First-principles data

LaGeBi in Cmcm; r2SCAN+rVV10; Ge quadrupolar coupling magnitude 49.6 MHz; position of the highest-frequency peak in the germanium NQR spectrum 8.25 MHz; zz component of the Bi electric-field-gradient tensor in its principal axis system -84.2 ×10²¹ V/m²; EFG asymmetry parameter η at the Bi site 0.16; Bi quadrupolar coupling magnitude 859 MHz; position of the highest-frequency peak in the bismuth NQR spectrum 143 MHz
CaNi<sub>2</sub>Sb<sub>2</sub> in I4/mmm; r²SCAN; Ni quadrupolar coupling magnitude 3.85 MHz; position of the highest-frequency peak in the nickel NQR spectrum 1.93 MHz; zz component of the Sb electric-field-gradient tensor in its principal axis system 20.4 ×10²¹ V/m²; EFG asymmetry parameter η at the Sb site 0.00; Sb quadrupolar coupling magnitude 267 MHz; position of the highest-frequency peak in the antimony NQR spectrum 80.2 MHz
Th2Cu in I4/mcm; r²SCAN; Cu quadrupolar coupling magnitude 2.09 MHz; position of the highest-frequency peak in the copper NQR spectrum 1.05 MHz
CaPt<sub>3</sub>As in I4mm; r²SCAN; As quadrupolar coupling magnitude 51.1 MHz; position of the highest-frequency peak in the arsenic NQR spectrum 25.6 MHz